Calculated properties

1. Cu2CdSiS2Te2 (space group #5): DFT-LDA volume 22.3 Å³/atom
2. InAl5As3Sb3 (space group #156), -1.5% (11-20) biaxial strain, out-of-plane dimension fixed: r2SCAN meta-GGA (remark: without LO-TO splitting) highest zone-center phonon 386 cm-1
3. NaCa2PO (space group #123): PBEsol+D3(BJ) calculated band gap 0.97 eV
4. indium gallium aluminum phosphide (In2Ga2AlP5) (space group #119): DFT-LDA (remark: doubtful: it includes the strain energy of another functional's geometry) formation energy -0.35 eV/atom
5. intermetallic MgLaAuZn (space group #44): r2SCAN meta-GGA density of states within about 0.4 eV of the Fermi level 0.524 states/eV per atom, highest zone-centre vibration of the computed cell 187.6 cm⁻¹
6. SrCu3Si2 (space group P6/mmm): WC density of states within about 0.2 eV of the Fermi level 0.379 states/eV per atom
7. La3Fe6Si2Ge (space group #12): GGA-PBEsol (remark: doubtful: it relaxed to a cell whose proportions differ from the given one's by over 8%) density of states within about 0.4 eV of the Fermi level 0.830 states/eV per atom, spin polarisation near the Fermi level -6.78 %, shear modulus (Hill average) 45.43 GPa, Young's modulus (Hill average) 119.7 GPa, highest zone-centre vibration of the computed cell 413.6 cm⁻¹, largest spin moment on one atom 1.372 μB
8. AlB2-type CrB2 (space group P6/mmm), +0.75% biaxial strain in the (11-20) plane: HSE06 hybrid DFT lowest optical phonon at the zone centre (negative if imaginary) 414.4 cm⁻¹
9. In3Al3As5Sb (space group #8): optB88-vdW hole mass (harmonic mean over directions) 0.096 m_e
10. lanthanum gallium selenide (LaGaSe2) (space group #4): GGA-PBEsol electron effective mass 0.33 m_e
11. NbAgCu4 (space group F-43m): PET-OMat-S (machine-learned potential) formation energy 0.10 eV/atom
12. TlInCl4Br2 (space group #1): r2SCAN meta-GGA (remark: doubtful: it includes the strain energy of another functional's geometry) formation energy -1.05 eV/atom